Ga<sub>2</sub>AlAs<sub>3</sub>(010) slab (Imm2, no. 44), 6.1 Å film; optB88-vdW; electron affinity 4.89 eV
YLuO<sub>3</sub>(11-20) slab (P3m1, no. 156), 7.2 Å film; DFT-PBEsol; electron affinity 1.68 eV
ordered CaCl<sub>1.5</sub>Br<sub>0.5</sub>(11-20) slab (P-6m2, no. 187), 4.7 Å film; DFT-r2SCAN; electron affinity 1.63 eV
ScB<sub>2</sub>N<sub>3</sub>(100) slab (C2/m, no. 12), 10.6 Å film; DFT (LDA); electron affinity 4.67 eV
In<sub>2</sub>GaSe<sub>3</sub>, nanosheet; PBE+D3; electron affinity 3.95 eV
In<sub>2</sub>Al<sub>2</sub>S<sub>5</sub>O(100) slab (C2, no. 5), 18.1 Å film; DFT-r2SCAN; electron affinity 4.60 eV
Hf<sub>2</sub>TiS<sub>6</sub> (C2/m, no. 12), nanosheet, 2 layers; DFT (LDA); electron affinity 5.91 eV
GaAl<sub>2</sub>Sb<sub>3</sub>(11-20) slab (P3m1, no. 156), 4.3 Å film; DFT-PBEsol; electron affinity 3.77 eV